Formula; Symmetry; Case; Functional; Remark; ΔE_f [eV]
MgNaAs; P4/nmm, No. 129; neutral Mg monovacancy (V_Mg), magnesium chemical potential at its upper limit; r2SCAN meta-GGA; -; 3.41
WY₆O₁₂; R3̄, No. 148; neutral Y monovacancy (V_Y), yttrium chemical potential at its upper limit; r2SCAN meta-GGA; -; 13.26
Y5Ga3; C2/m; neutral Ga vacancy, site 8j at 0.2 0.3 0.79, Ga-rich; r2SCAN meta-GGA; -; 2.24
KBa4Sb3O; I4/mcm; neutral O vacancy, O-rich; r²SCAN+rVV10; -; 5.77
kappa-phase FeMo₄Zr₉; -; neutral Fe monovacancy (V_Fe), iron chemical potential at its upper limit; r2SCAN meta-GGA; -; 0.22
Mg4P6N12S; I-43m; neutral Mg vacancy, Mg-rich; r2SCAN meta-GGA; -; 8.08
Al₅O₉B; Cmc2₁, No. 36; neutral Al monovacancy (V_Al), under Al-rich growth conditions, 4a site at x = 0, y = 0.06, z = 0.0; r2SCAN meta-GGA; -; 13.13
Ag₄P₂S₇; C2/c, No. 15; neutral Ag monovacancy (V_Ag), 8f (0.04, 0.22, 0.05), under silver-rich growth conditions; r2SCAN meta-GGA; -; 0.87
Mo₃BaTe₃; P6₃/m, No. 176; neutral Te monovacancy (V_Te), tellurium chemical potential at its upper limit; r²SCAN+rVV10; -; 3.10
Zn₃CdSe₄; P4̄3m, No. 215; neutral Se monovacancy (V_Se), selenium chemical potential at its upper limit; r2SCAN meta-GGA; -; 3.39
AgBaSeF; P4/nmm, No. 129; neutral Ba monovacancy (V_Ba), barium chemical potential at its upper limit; r2SCAN meta-GGA; -; 6.83
corundum-type Mg4Ta2O9; P-3c1; neutral Ta vacancy, Ta-rich; r2SCAN meta-GGA; -; 15.96
FeSr₂O₃F; P4/nmm, No. 129; neutral Sr monovacancy (V_Sr), Wyckoff position 2c at (0.25, 0.25, 0.38), Sr-rich limit; r²SCAN+U; -; 7.47
Sc₂BaSi₃O₁₀; P2₁/m, No. 11; neutral O monovacancy (V_O), Wyckoff 4f, x = 0.46, y = 0.14, z = 0.17, oxygen-rich growth conditions; r2SCAN meta-GGA; -; 5.56
Ir₄Cu₃CaO₁₂; Im3̄, No. 204; neutral Ir monovacancy (V_Ir), iridium chemical potential at its upper limit; r2SCAN meta-GGA; -; 1.65
Ta2Se; P4/nmm; neutral Se vacancy, Se-rich; r²SCAN+rVV10; -; 2.73
ScIr3B4; P63/m; neutral Sc vacancy, Sc-rich; r2SCAN meta-GGA; -; 4.10
CuAu-ordered Ga₂SbAs; P4̄m2, No. 115; neutral Sb monovacancy (V_Sb), antimony chemical potential at its upper limit; r²SCAN+rVV10; -; 2.64
chalcopyrite magnesium silicon arsenide; -; neutral Si monovacancy (V_Si), silicon chemical potential at its upper limit; r2SCAN meta-GGA; ends as As on Si's site beside a vacancy of As; 2.66
MoZrGe; Pnma, No. 62; neutral Ge monovacancy (V_Ge), germanium chemical potential at its upper limit; r2SCAN meta-GGA; -; 3.86
Zn₃Ag₂Ir; Cmmm, No. 65; neutral Ag monovacancy (V_Ag), under Ag-rich growth conditions, 2a site at x = 0, y = 0, z = 0; r2SCAN meta-GGA; -; 0.40
CdCu₂SiS₄; Pmn2₁, No. 31; neutral Cd monovacancy (V_Cd), cadmium chemical potential at its upper limit; r2SCAN meta-GGA; -; 1.95
Cu₄SiP₈; I4₁/a, No. 88; neutral Cu monovacancy (V_Cu), copper chemical potential at its upper limit; r2SCAN meta-GGA; -; 1.02
FeSc₂Si₂; C2/m, No. 12; neutral Sc monovacancy (V_Sc), 4i, frac. coords. 0.19 0 0.11, μ_Sc at the Sc-rich limit; r2SCAN meta-GGA; -; 3.39